When an In atom (bonded to 6 O; 2.69 Å from the defect) at interstitial H (charge -1; as a hydroxyl; nearest metals Zn at 2.5 Å, In at 2.7 Å, Ga at 2.9 Å, In at 3.0 Å and In at 3.0 Å) in amorphous InGaZnO4 (cooled at 270 K/ps) is calculated with LAK on r2SCAN geometries (remark: such values missed their lab check, which had only other elements; a learned potential made the glass; it may ionize in a larger cell; metals trap two of the electrons, and in HSE06 such forms are almost never as stable as charge +1), the ¹¹⁵In NMR quadrupolar coupling parameter C_Q is 97 MHz.